Computed values

r2SCAN meta-GGA run on Sc2HfAu3 (Cmmm) finished: Hf quadrupolar coupling constant C_Q (absolute value) = 441 MHz, highest Hf NQR frequency = 93.1 MHz
r2SCAN meta-GGA run on AgCNH2S2 (I-42d) finished: effective mass of electrons = 0.79 mₑ